Computed values

compound & space group & case & theory & result \\
\hline
InGa3Al2P6 & Pm & +1.5% uniaxial strain along [010], other dimensions held & GFN1-xTB (tight binding) & energy relative to the unstrained cell 1.944 meV/atom; uniaxial stress, positive in tension 1.816 GPa \\
Hg2STe & P3m1 & -2% biaxial strain in the (0001) plane & PBEsol & energy relative to the unstrained cell 6.139 meV/atom; mean in-plane stress, positive in tension -1.556 GPa \\
W$_{2}$MoSi$_{6}$ & C222 & +4.5% uniaxial strain along [100] & PBE & energy relative to the unstrained cell 27.83 meV/atom; uniaxial stress, positive in tension 13.85 GPa \\
Ga$_{2}$TeSe & R3m & -3.6% biaxial strain in the (0001) plane, other dimensions held & PET-OMAD-S+D3(BJ) (machine-learned potential) & energy relative to the unstrained cell 24.36 meV/atom; mean in-plane stress, positive in tension -4.665 GPa \\
Ta$_{2}$NS & Amm2 & +1.2% uniaxial strain along [010] & PET-OMAD-S (machine-learned potential) & energy relative to the unstrained cell 1.214 meV/atom; uniaxial stress, positive in tension 2.463 GPa \\
Sr2HfTiO6 & P4/mmm & -2% uniaxial strain along [100] & PBEsol & energy relative to the unstrained cell 4.432 meV/atom; uniaxial stress, positive in tension -5.392 GPa \\
BaPbZr$_{2}$O$_{6}$ & Pmm2 & -1.5% uniaxial strain along [001] & LDA & energy relative to the unstrained cell 2.224 meV/atom; uniaxial stress, positive in tension -3.375 GPa \\
K$_{2}$HgO$_{2}$ & I4/mmm & -2% biaxial strain in the (110) plane & PBE & energy relative to the unstrained cell 5.140 meV/atom; mean in-plane stress, positive in tension -2.026 GPa \\
Hf$_{4}$TiSe$_{10}$ & - & sheet, +1% biaxial strain in its plane & PBEsol & energy relative to the unstrained cell 1.870 meV/atom; mean in-plane stress, positive in tension 0.827 N/m \\
3R-MoSSe & R3m & +3% uniaxial strain along [11-20] & GFN1-xTB (tight binding) & energy relative to the unstrained cell 6.287 meV/atom; uniaxial stress, positive in tension 3.489 GPa \\
Sr$_{2}$Fe$_{2}$OS$_{2}$F$_{2}$ & I4/mmm & +1% uniaxial strain along [100] & PET-OMat-S (machine-learned potential) & energy relative to the unstrained cell 0.587 meV/atom; uniaxial stress, positive in tension 1.093 GPa \\
B3N2P & Imm2 & +1.5% shear strain between [001] and [100] & MACE-MPA-0 (machine-learned potential) & energy relative to the unstrained cell 0.774 meV/atom; shear stress 2.037 GPa \\
antifluorite sodium monosulfide & - & +0.8% biaxial strain in the (001) plane & PBE & energy relative to the unstrained cell 0.431 meV/atom; mean in-plane stress, positive in tension 0.478 GPa \\
TiMoAl$_{6}$ & P4/mmm & +2% uniaxial strain along [001], other dimensions held & MACE-MPA-0 (machine-learned potential) & energy relative to the unstrained cell 5.219 meV/atom; uniaxial stress, positive in tension 5.413 GPa \\
CdZn$_{2}$O$_{3}$ & Cm & -1.5% uniaxial strain along [100] & PBE+D3 & energy relative to the unstrained cell 0.747 meV/atom; uniaxial stress, positive in tension -1.209 GPa \\
cubic barium metastannate & - & +1% uniaxial strain along [001], other dimensions held & PBEsol & energy relative to the unstrained cell 1.018 meV/atom; uniaxial stress, positive in tension 2.692 GPa \\